Calculated properties

Within DFT-PBEsol, NbFe2AlC2 (P63/mmc) is found to have an elastic shear modulus of 90 GPa and a Young's modulus of 238 GPa.
Within DFT-r2SCAN, Nd2AlMoO6 (P21/c) is found to have an elastic shear modulus of 82 GPa and a Young's modulus of 216 GPa.